Within transition-state theory on PBEsol with r2SCAN+rVV10's prefactor, an individual Pt adatom at the Al(111) B-step with triangular microfacets (remark: the same calculation in r2SCAN+rVV10 missed its lab check on barriers; the adatom is metastable, as it's lower once it enters or rearranges the surface; the prefactor is assumed, and may be tenfold off) is found to have a rate constant k(25 °C) per path for hops along the step's lower edge of 6600 s⁻¹, a rate constant k(100 °C) per path for hops along the step's lower edge of 340000 s⁻¹, a rate constant k(250 °C) per path for hops along the step's lower edge of 3e+07 s⁻¹ and a rate constant k(400 °C) per path for hops along the step's lower edge of 3.7e+08 s⁻¹.